Simulation summary

## TlY₂F₇ (Cmmm, orthorhombic)
DFT (r2SCAN) results
b-axis hole effective mass: 4.9 m0
hole effective mass along [001]: 6.2 m0
effective mass of holes in the a direction: 12 m0

## La₃N₂Cl₃ (Cmcm, orthorhombic)
r²SCAN+rVV10 results
effective mass of holes in the a direction: 0.96 m0
hole effective mass along [001]: 13 m0